Computed values

- α-quartz SiO2 in P3221, Pd on Si's site, in its lowest form at each charge: DFT (r2SCAN) (remark: the supercell may bias an open shell's anisotropy; not checked against measurements) change in formation energy per unit tensile biaxial strain in the (001) plane for charge state +1 with the Fermi level at the valence band maximum 64 meV/%, strain sensitivity of the defect formation energy under [100] uniaxial tensile stress, signed minimum over orientations (q = +1, Fermi level at VBM) 2 meV/%, max. dE_f/dε over orientations (uniaxial stress ∥ [100], tensile ε > 0, q = +1, E$_F$ = E$_{VBM}$) 40 meV/%
- bixbyite In$_2$O$_3$, (O$_{i}$–H$_{i}$) defect complex, in its lowest form at each charge: DFT (r2SCAN) (remark: the pair may not be bound; the supercell may bias an open shell's anisotropy; not checked against measurements) min. slope of formation energy vs. (001) biaxial tensile strain across orientational variants of the defect, q = +2, E$_F$ = VBM -170 meV/%, (dE_f/dε_∥)_max over orientations, (001) biaxial strain, tension positive, q = +2, E$_F$ = E$_{VBM}$ -122 meV/%, strain sensitivity of the defect formation energy under [110] uniaxial tensile stress, signed minimum over orientations (q = +2, Fermi level at VBM) -91 meV/%, max. dE_f/dε over orientations (uniaxial stress ∥ [110], tensile ε > 0, q = +2, E$_F$ = E$_{VBM}$) -20 meV/%
- monoclinic ordered Hf$_{0.5}$Zr$_{0.5}$O$_2$ in No. 7, (N$_{O}$–C$_{O}$) defect complex, an ordered alloy, in its lowest form at each charge: hybrid DFT (HSE06) (remark: the supercell may bias an open shell's anisotropy; not checked against measurements) dE_f/dε for biaxial strain in the (001) plane, tension positive, q = 0 -317 meV/%, slope of defect formation energy vs. axial tensile strain, uniaxial stress in the [100] direction, q = 0 -122 meV/%
- monoclinic ZrO2 in P21/c, Al on Zr's site next to a vacancy of O, in its lowest form at each charge: DD-r2SCAN (remark: the supercell may bias an open shell's anisotropy; a doubtful electronic state; not checked against measurements) dE_f/dε for biaxial strain in the (001) plane, tension positive, q = 0 119 meV/%, slope of defect formation energy vs. axial tensile strain, uniaxial stress in the [100] direction, q = 0 2 meV/%
- theta-Al$_2$O$_3$ in No. 12, (Vac$_{O}$–F$_{O}$) defect complex, in its lowest form at each charge: DD-r2SCAN (remark: the supercell may bias an open shell's anisotropy; not checked against measurements) dE_f/dε for biaxial strain in the (001) plane, tension positive, q = 0 49 meV/%, slope of defect formation energy vs. axial tensile strain, uniaxial stress in the [100] direction, q = 0 -14 meV/%
- A-La$_2$O$_3$, (O$_{i}$–Si$_{La}$) defect complex, in its lowest form at each charge: DD-r2SCAN (remark: the supercell may bias an open shell's anisotropy; not checked against measurements) change in formation energy per unit tensile biaxial strain in the (001) plane for charge state +2 with the Fermi level at the valence band maximum 242 meV/%, strain sensitivity of the defect formation energy under [100] uniaxial tensile stress, signed minimum over orientations (q = +2, Fermi level at VBM) -9 meV/%, max. dE_f/dε over orientations (uniaxial stress ∥ [100], tensile ε > 0, q = +2, E$_F$ = E$_{VBM}$) 75 meV/%
- baddeleyite-type HfO$_2$, (F$_{O}$–C$_{O}$) defect complex, in its lowest form at each charge: DFT (r2SCAN) (remark: the pair may not be bound; the supercell may bias an open shell's anisotropy; not checked against measurements) change in formation energy per unit tensile biaxial strain in the (001) plane for charge state +4 with the Fermi level at the valence band maximum -61 meV/%, dE_f/dε (uniaxial stress ∥ [100], tensile ε > 0, q = +4, E$_F$ = E$_{VBM}$) 78 meV/%
- alpha-quartz GeO$_2$ in No. 152, Al$_{Ge}$, in its lowest form at each charge: HSEsol (remark: the supercell may bias an open shell's anisotropy; not checked against measurements) dE_f/dε for biaxial strain in the (001) plane, tension positive, q = 0 -20 meV/%, strain derivative of the defect formation energy for uniaxial stress along [100] (tensile strain positive), charge state 0, minimum over defect orientations -14 meV/%, dE_f/dε for uniaxial stress ∥ [100] (ε > 0 in tension, q = 0, max. over orientations) 3 meV/%